the aqueous cleavage of the Si-Ge bond of Si(GeH3)F2-GeH3 (a cluster model of SiGe) by HF2⁻, 3 further explicit waters, etchant at 1 mol/L, associative path
functional: LC-ωPBE-D3(BJ)/SMD//B3LYP-D4
remark: this method missed its lab check; in ωB97M-V/SMD it lies below a neighboring minimum, so is no barrier from that side
Gibbs free energy of the first transition state (Si-F bond formation) relative to the separated reactants at 25 °C: 24.2 kJ/mol